Calculated properties

1. Al2CoFe4 (R-3m): r²SCAN largest site-resolved magnetic moment 2.69 μB, μ_0M_s 1.50 T, unsigned degree of spin polarisation at EF 32 %, FM stabilisation energy against the most favourable competing order 78 meV per magnetic atom
2. Bi3Sr5(0001) surface (P6_3/mcm): r2SCAN+rVV10 electron work function 2.02 eV
3. N5Ta3 (Cmcm), C_i: r2SCAN, against HSE06's band edges donor ionisation energy (EC − ED) 0.01 eV, deepest defect energy level (above the VBM or below the CBM, whichever is closer) 0.62 eV
4. Ag3PTe4 (Pmn2_1): a search for surface states (r2SCAN) (remark: may differ on a face or cut of like energy; a narrow gap among heavy atoms, without spin-orbit coupling) calculated extent of unoccupied surface states into the band gap 0.00 eV, calculated extension of filled surface states into the gap from the valence band edge 0.00 eV, calculated portion of the bandgap spanned by surface states 0.00 eV
5. In2Se4Te (I4/m), C_Se: the study of a defect (r2SCAN+rVV10, against HSE06's band edges) defect formation energy at mid-gap under the most favorable growth conditions 4.70 eV
6. Rb4Se4Zr (P4_2/nmc): HSE06 calculated band gap Eg 3.66 eV
7. NaORb (P4/nmm): r²SCAN cell volume per atom 17.8 A^3/atom
8. Zr6MnTe2 (P-62m): r²SCAN ΔHf -0.55 eV per atom
9. KS2Sc (R-3m): HSE06 calculated direct gap Eg^dir 3.72 eV
10. Cu4Ge2Hf3 (P-62m): r²SCAN shear modulus of elasticity 83 GPa, Young's modulus E 210 GPa
11. ilmenite KO3Sb(0001) surface: r2SCAN+rVV10 semilocal electron affinity χ = E_vac − EC 0.59 eV, semi-local DFT ionization potential (IP) 4.18 eV
12. F8K6Mn (Fm-3m): r2SCAN+U shear modulus of elasticity 18 GPa, Young's modulus E 46 GPa